compound	system	theory	remark	EIS − E(DB⁰) − E(H2, gas) [eV]	apparent reaction barrier measured from the isolated neutral dangling bond and gaseous H2 [eV]	energy of the final state with respect to the neutral dangling bond plus free H2 [eV]	reaction energy at infinite separation of reactants and products [eV]
C dangling bond (backed by three Si, a C adatom over a second-layer C) near the interface of nitrided SiO2 on the polar faces of 4H-SiC	0.5 Å into the amorphous SiO2 from interface 1, the Si face, (0001), of 4H-SiC against nitrided SiO2, total charge 0, reaction: C• + H2 → C-H + H	LC-ωPBE	one path at one site in one model; the same calculation in HSE06 missed its lab check	0.07	0.50	-0.12	-0.17
Si dangling bond (backed by three O) near the interface of SiO2 on Si(001) under 1.5% biaxial tension	3.6 Å into the amorphous SiO2 from interface 2, total charge 0, reaction: Si• + H2 → Si-H + H	RPBE	one path at one site in one model; the same calculation in HSE06 missed its lab check	0.09	0.65	0.65	0.52
Si dangling bond back-bonded to two Si atoms and one O atom near the interface of a Si(001)/SiO2/La-doped HfO2 stack	0.4 Å into the Si from interface 4, the lower (001) face of Si against SiO2, total charge 0, reaction: Si• + H2 → Si-H + H	r²SCAN+rVV10	one path at one site in one model; the released atom ends up bonded, not free; the same calculation in HSE06 missed its lab check	-0.13	0.90	-0.64	0.99